Calculated properties

Within PBEsol ΔSCF on r2SCAN geometries, Ag in an interstitial position in zincblende gallium(III) arsenide (charge +1, atom: Ag with 4 Ga at 2.62 Å and 6 As at 2.88 Å, part of the defect) (remark: such values missed their lab check, which had only other elements; one k-point can split like atoms by about 0.3 eV) is found to have an Ag 3d core-level binding energy shift relative to substitutional Ag on the Ga site in charge state -2 of 2.00 eV.